| Crystal | Symmetry | Functional | Result |
|---|---|---|---|
| AgSn2Sb | R3m | DFT (PBEsol) | DOS within ~0.2 eV of E_F 0.490 states/eV per atom; avg. Fermi velocity v_F 8.548 10⁵ m/s; modulus of rigidity (Hill average) 11.30 GPa; aggregate Young's modulus Y (VRH) 31.88 GPa; c11 68.84 GPa; c12 49.76 GPa |
| Ca₂Pt₂Ga | Immm | WC | DOS within ~0.2 eV of E_F 0.417 states/eV per atom |